{"formula": "RhAuPb4", "sg": "I422", "case": "(100) surface, 10.7 Å film", "xc": "GGA-PBEsol", "density of states within about 0.2 eV of the Fermi level [states/eV per atom]": 0.582}
{"formula": "AgAu4", "case": "thin (001)-oriented layer, around 7 Å thick, {110} surface in the parent cubic setting, substitutional Ni on the outermost Au sites", "xc": "GGA-PBE", "magnetic moment [μB per atom]": 0.2}
{"formula": "FeB-type SiTi(100) slab", "case": "9.8 Å thick", "xc": "GGA-PBE", "density of states within about 0.2 eV of the Fermi level [states/eV per atom]": 0.584}
{"formula": "Ca2NBr", "sg": "R-3m", "case": "(11-20) surface, 5.5 Å film", "xc": "PBE+D3", "electron affinity [eV]": 2.3}